DFT results

- c-boron nitride, B$_\text{i}$, charge state +1, D$_{2d}$ symmetry: PBEsol at r2SCAN's lattice average B–N bond length over 2 bonds to the defect B 1.429 Å
- gallium nitride (GaN), B$_\text{Ga}$–V$_\text{Ga}$ center, q = -2, point group C1: HSE06 at r2SCAN's lattice (remark: the defect has a further local mode, which wasn't calculated) average B–N bond length over 2 bonds to the defect B 1.621 Å